First-principles data

Na2CdBr4 (Cmmm), uniaxially strained by -0.75% along [001]
functional: DFT (r2SCAN)
mean electron effective mass: 0.39 m_e

B8P6SbAs (Amm2), uniaxially strained by -2.4% along [001]
functional: GLLB-SC
mean electron effective mass: 0.30 m_e

Sr3In2O6 (I4/mmm), +0.75% biaxial strain in the (001) plane
functional: HLE16
mean electron effective mass: 0.39 m_e

orthorhombic lead chloride
functional: DFT-LDA
mean electron effective mass: 0.93 m_e

C20H16 (P-1)
functional: HISS
mean electron effective mass: 4.28 m_e

MgMoN2 (P63/mmc)
functional: GLLB-SC
mean electron effective mass: 0.58 m_e

Al3PAsSb (P3m1)
functional: OFR2
mean electron effective mass: 0.39 m_e

C2ClNO (P-1), P = 1 GPa
functional: r2SCAN+D3(BJ)
mean electron effective mass: 2.78 m_e

C6H7N3O3 (P21/c), biaxial ε∥ = -0.8%, (001) plane
functional: DFT (r2SCAN)
remark: doubtful
mean electron effective mass: 3.84 m_e

CsHgN3O6 (R3), biaxial ε∥ = -4.5%, (0001) plane
functional: DFT (r2SCAN)
remark: doubtful: two programs disagree under PBEsol
mean electron effective mass: 0.50 m_e

YLuGe2O7 (C2)
functional: mBJ
mean electron effective mass: 0.56 m_e

SrCaPd2O6 (Amm2), -2.4% uniaxial deformation along [010], cell otherwise fixed
functional: LAK
remark: doubtful
mean electron effective mass: 1.37 m_e

PbTaNO2 (P4mm), keeping the CaTaNO2 lattice
functional: DFT (PBEsol)
remark: doubtful
mean electron effective mass: 0.51 m_e

PbHg3S4 (P-43m)
functional: HISS
mean electron effective mass: 0.39 m_e

Rb2NaNF6 (Fm-3m)
functional: DFT-LDA
mean electron effective mass: 1.37 m_e

La3Au3Sb4 (I-43d)
functional: DFT (PBEsol)
mean electron effective mass: 0.29 m_e